DFT results

orthorhombic BaSi2 (Pnma), +1% uniaxial strain parallel to [001] by DFT-PBEsol -> strain energy per atom 0.444 meV atom⁻¹, uniaxial normal stress (compression negative) 0.511 GPa
wurtzite ZnTe (P63mc), +3.38% shear deformation between [0001] and [1-100] by PBEsol+D3 -> strain energy per atom 1.785 meV atom⁻¹, shear stress τ 0.619 GPa
ordered CdS0.2Se0.2Te0.6 (R3m), +0.8% uniaxial strain parallel to [0001] by DFT (r2SCAN) -> strain energy per atom 0.362 meV atom⁻¹, uniaxial normal stress (compression negative) 0.454 GPa
rhombohedral BaBiO3, +1.6% [0001] uniaxial strain, lateral dimensions fixed by optB88-vdW -> strain energy per atom 2.180 meV atom⁻¹, uniaxial normal stress (compression negative) 2.442 GPa
PdMn7 (Fm-3m), -1% (001) biaxial strain by SevenNet-l3i5 (machine-learned potential) -> strain energy per atom 1.525 meV atom⁻¹, average in-plane stress (tensile positive) -2.249 GPa
B2AsSb (R3m), +3% [1-100] uniaxial strain, lateral dimensions fixed by DFT (LDA) -> strain energy per atom 10.87 meV atom⁻¹, uniaxial normal stress (compression negative) 7.641 GPa
ordered In0.25Ga0.25Al0.5P (Amm2), -0.5% (001) biaxial strain by PET-OMAD-S (machine-learned potential) -> strain energy per atom 0.359 meV atom⁻¹, average in-plane stress (tensile positive) -0.536 GPa
LiTaIrAl (F-43m), +4.5% (001) biaxial strain by DFT-PBEsol -> strain energy per atom 46.47 meV atom⁻¹, average in-plane stress (tensile positive) 11.38 GPa